DFT results

## amorphous SnTeSe (atomic ratio Sn:Te:Se = 15:78:7)
r2SCAN+rVV10 results
remark: a learned potential made the glass; its conductivities tend to be high
Cahill-Pohl minimum thermal conductivity at 300 K: 0.24 W m-1 K-1
high-temperature minimum thermal conductivity (Cahill model): 0.24 W m-1 K-1
longitudinal elastic wave speed: 2.22 km/s
transverse elastic wave velocity: 1.19 km/s

## amorphous B:H (79 at.% B and 21 at.% H, density 2.134 g/cm³)
r2SCAN+rVV10 results
remark: a learned potential made the glass
tensile modulus: 286.288 GPa
mean coordination number: 6.151
average nearest-neighbor bond length: 1.769 angstrom
formation energy per atom: 0.114 eV atom⁻¹
pressure (p): 7.700 GPa

## amorphous AgGeTe (atomic ratio Ag:Ge:Te = 19:30:51)
r2SCAN+rVV10 results
remark: a learned potential made the glass
ρ: 6.20 g cm⁻³

## amorphous SiC:H (10 at.% Si, 75 at.% C and 15 at.% H, density 2.399 g/cm³)
r2SCAN+rVV10 results
remark: a learned potential made the glass
harmonic specific heat at 500 K: 1.26 J g⁻¹ K⁻¹
harmonic specific heat at 600 K: 1.42 J g⁻¹ K⁻¹

## amorphous Zr4Ti
r2SCAN meta-GGA results
remark: a learned potential made the glass; this method failed its lab check
total thermal conductivity κ_tot at 100 K: 2.15 W m-1 K-1
total thermal conductivity κ_tot at 150 K: 3.04 W m-1 K-1
total thermal conductivity κ_tot at 200 K: 3.90 W m-1 K-1
total thermal conductivity κ_tot at 250 K: 4.76 W m-1 K-1
total thermal conductivity κ_tot at 400 K: 7.33 W m-1 K-1
total thermal conductivity κ_tot at 500 K: 9.07 W m-1 K-1

## amorphous Si–Al–Ta–O (28 at.% Si, 4 at.% Al, 1.7 at.% Ta and 66.3 at.% O)
a learned potential results
ρ: 2.452 g cm⁻³
number density: 65.295 atoms/nm³
mean coordination number (CN) of cations: 4.039

## amorphous GeSbTe (atomic ratio Ge:Sb:Te = 40:23:37)
r2SCAN+rVV10 results
remark: a learned potential made the glass; its conductivities tend to be high
Cahill-Pohl minimum thermal conductivity at 300 K: 0.32 W m-1 K-1
high-temperature minimum thermal conductivity (Cahill model): 0.32 W m-1 K-1
longitudinal elastic wave speed: 2.67 km/s
transverse elastic wave velocity: 1.49 km/s

## amorphous Sb46S54
r2SCAN+rVV10 results
remark: a learned potential made the glass
ρ: 4.27 g cm⁻³

## amorphous Bi–Al–Ta–O (23.7 at.% Bi, 12.5 at.% Al, 2.7 at.% Ta and 61.1 at.% O)
r2SCAN+rVV10 results
remark: a learned potential made the glass
harmonic specific heat at 100 K: 0.140 J g⁻¹ K⁻¹
harmonic specific heat at 150 K: 0.192 J g⁻¹ K⁻¹
harmonic specific heat at 200 K: 0.233 J g⁻¹ K⁻¹
harmonic specific heat at 250 K: 0.263 J g⁻¹ K⁻¹
harmonic specific heat at 300 K: 0.285 J g⁻¹ K⁻¹
harmonic specific heat at 400 K: 0.314 J g⁻¹ K⁻¹

## amorphous Zr–Hf–La–O (18 at.% Zr, 8.7 at.% Hf, 8 at.% La and 65.3 at.% O)
r2SCAN+rVV10 results
remark: a learned potential made the glass
high-frequency dielectric constant ε∞: 4.47
zero-frequency dielectric constant: 23.5

## amorphous Al–Hf–O–N (34.7 at.% Al, 7.1 at.% Hf, 41.9 at.% O and 16.3 at.% N)
r2SCAN+rVV10 results
remark: a learned potential made the glass
ρ: 4.616 g cm⁻³
tensile modulus: 181.501 GPa
cation coordination number (mean): 4.659
average nearest-neighbor bond length: 1.900 angstrom
formation energy per atom: -2.723 eV atom⁻¹

## amorphous GeSiTeSe (atomic ratio Ge:Si:Te:Se = 9:12:60:19)
r2SCAN+rVV10 results
remark: a learned potential made the glass
ρ: 4.830 g cm⁻³
tensile modulus: 16.669 GPa
mean coordination number: 2.493
average nearest-neighbor bond length: 2.575 angstrom
formation energy per atom: -0.044 eV atom⁻¹